Computed values

| Crystal | Symmetry | Functional | Remark | Calculated band gap [eV] | measured |
|---|---|---|---|---|---|
| TaInCoS3 | P21/m | HSE06 | - | 0.06 | - |
| ReI3 | P21/m | HSE06 | - | 1.34 | - |
| In3Tl6Br14 | P3 | r2SCAN+rVV10 | - | 0.46 | - |
| La3RuBi | Pm | r2SCAN+rVV10 | - | 0.00 | - |
| Sc3CF3 | R-3 | HSE06 | - | 0.00 | - |
| CsAg2(SeO3)2 | P-1 | HSE06 | - | 0.79 | - |
| Rh2Fe | P-3m1 | r²SCAN | - | 0.00 | - |
| Cr2MgF12 | P-1 | r2SCAN+U+rVV10 | - | 0.73 | - |
| BeEuH4 | Pnma | r²SCAN | - | 0.42 | - |
| Cu2KP2S6 | C2/m | HSE06 | - | 0.44 | - |
| CdTl3Li3Br8 | R-3m | HSE06 | - | 2.73 | - |
| Mn2RbCl5 | Cmcm | HSE06 | - | 5.12 | - |
| Al2Mg5Ba | Immm | r²SCAN | - | 0.00 | - |
| GaSrLiP2 | C2/m | HSE06 | - | 1.44 | - |
| SrErInCl6 | P-31c | HSE06 | 4f levels left out | 4.54 | - |
| Cu2PtF6 | C2/c | HSE06 | - | 0.14 | - |
| Sn2Pd4LaCa | P-6m2 | r²SCAN | - | 0.00 | - |
| TeSe | P1 | HSE06 | - | 1.02 | Se0.5Te0.5 (alloy, P3121): optical gap 0.75 eV (approximate, nominal composition, optical absorption) |
| Sc6SnTe5 | C2/m | HSE06 | - | 0.00 | - |
| K3Ce2ZrSe6 | C2/m | HSE06 | - | 0.61 | - |
| Bi2ScCs3 | Ibam | HSE06 | - | 0.93 | - |
| LiCaCoF6 | C2/c | GW (G0W0@r2SCAN) | - | 4.18 | - |
| CrBiO4 | Cmcm | HSE06 | - | 2.26 | - |
| Ca2Ga7Al | P-4m2 | r²SCAN | - | 0.00 | - |